Within r2SCAN meta-GGA, RaSrHf2O6 (space group Cmmm) is found to have an electronic permittivity of 4.25, a lowest optical vibration at Γ of 44 cm⁻¹ and a highest vibration at Γ, with the longitudinal shift of 820 cm⁻¹.